r²SCAN run on NiIr2 (I4/mmm) finished: quadrupole coupling size (Ir) = 67.3 MHz, highest NQR line (Ir) = 33.6 MHz
r²SCAN run on Pd3AuGa4 (R3) finished: quadrupole coupling size (Au) = 14.0 MHz, highest NQR line (Au) = 6.98 MHz
r²SCAN run on AuNb (Cmme) finished: quadrupole coupling size (Au) = 60.7 MHz, highest NQR line (Au) = 30.6 MHz
r²SCAN run on Sn3Ir2Hf3 (P-62m) finished: quadrupole coupling size (Ir) = 243 MHz, highest NQR line (Ir) = 121 MHz
r²SCAN+rVV10 run on HgBa2Li3Sb4 (P-4m2) finished: quadrupole coupling size (Hg) = 2.92 MHz, highest NQR line (Hg) = 1.46 MHz
r²SCAN run on AuZr4Ge (P4/mcc) finished: quadrupole coupling size (Au) = 126 MHz, highest NQR line (Au) = 63.0 MHz
r²SCAN run on Ir2Ni5Mo2 (P-1) finished: quadrupole coupling size (Ir) = 115 MHz, highest NQR line (Ir) = 62.3 MHz
r²SCAN+rVV10 run on ordered Ba0.5Ca0.5RhSi (P4mm) finished: quadrupole coupling size (Ca) = 0.758 MHz, highest NQR line (Ca) = 0.162 MHz, field gradient Vzz (Rh) = 1.79 ×10²¹ V/m², field gradient's asymmetry (Rh) = 0.10
r²SCAN+rVV10 run on IrRhBaSb2 (I-4m2) finished: quadrupole coupling size (Ir) = 38.8 MHz, highest NQR line (Ir) = 19.4 MHz
r²SCAN run on Ga3AuLa (I4mm) finished: quadrupole coupling size (Au) = 47.1 MHz, highest NQR line (Au) = 23.6 MHz
r²SCAN+rVV10 run on Au2BaF12 (P-4m2) finished: quadrupole coupling size (Au) = 68.8 MHz, highest NQR line (Au) = 34.9 MHz
r²SCAN+U run on KHgUBr6 (P-31c) finished: quadrupole coupling size (Hg) = 7.63 MHz, highest NQR line (Hg) = 3.82 MHz